formula, space group, case, expt., theory, remark, result
GeSi3O8, C2, -, -, r2SCAN, -, shortest center-to-vertex distance in the Ge coordination polyhedron 1.738 Å; longest Ge bond length in the first coordination shell 1.739 Å
CaNiBO4, Ccc2, -, -, PBE+U, -, enthalpy of formation -2.35 eV/atom
PtAu7, "Fm-3m, #225", -, -, PBE, -, enthalpy of formation 0.01 eV/atom
BaAl4, I4/mmm, -3% biaxial strain in the (100) plane, -, PBE, -, cell volume per atom 22.9 Å³/atom
In5GaTe4Se2, -, "sheet, +1% biaxial strain in its plane", -, PBE, -, ionization potential 5.45 eV
zinc germanium arsenide, "R3m, #160", -, "ZnGeAs2 (I-42d): transverse speed of sound 2.73 km/s, Debye temperature 263 K (from elastic constants)", PBE, -, longitudinal sound velocity vl (polycrystalline) 4.304 km s⁻¹; polycrystalline shear wave velocity 2.335 km s⁻¹; ΘD (elastic) 269.8 K
W6PtAl, "Pm-3, #200", +0.5% biaxial strain in the (001) plane, -, LDA+SOC, -, DOS within ~0.2 eV of EF 0.530 states/eV per atom
TaNbAsP, "Imm2, #44", "+3% biaxial strain in the (010) plane, other dimensions held", -, PBEsol, doubtful, DOS within ~0.2 eV of EF 0.173 states/eV per atom